compound  case  functional  remark  Gibbs energy of activation at 25 °C taken as the largest increase from the reactants or any preceding minimum [kJ/mol]
HF-mediated Si–O cleavage of SiF3-OGe(OH)3 in water (cluster model for the oxide of SiGe)  3 further explicit waters, etchant at 1 mol/L, an alternative to the lowest path found, associative path  ωB97M-V/SMD//B3LYP-D4  this method missed its lab check; the vibrations don't confirm a saddle  32.6